Task: estimate the r2SCAN result for the $\mathrm{B_{N}}$–$\mathrm{N_{B}}$ center in h-BN [P6$_3$/mmc] (at the measured lattice, charge 0) (remark: such values missed their lab check, which had only other elements).
Answer: B 1s initial-state CLS (binding-energy scale, perfect-crystal reference) of one atom at a distance of 1.1 Å from the defect centre -1.45 eV, B 1s initial-state CLS (binding-energy scale, perfect-crystal reference) of one atom at a distance of 1.4 Å from the defect centre 0.33 eV, B 1s initial-state CLS (binding-energy scale, perfect-crystal reference) of one atom at a distance of 2.1 Å from the defect centre -1.07 eV, B 1s initial-state CLS (binding-energy scale, perfect-crystal reference) of one atom at a distance of 2.7 Å from the defect centre -0.79 eV, B 1s initial-state CLS (binding-energy scale, perfect-crystal reference) of one atom at a distance of 3.1 Å from the defect centre 0.51 eV and B 1s initial-state CLS (binding-energy scale, perfect-crystal reference) of one atom at a distance of 3.2 Å from the defect centre 0.64 eV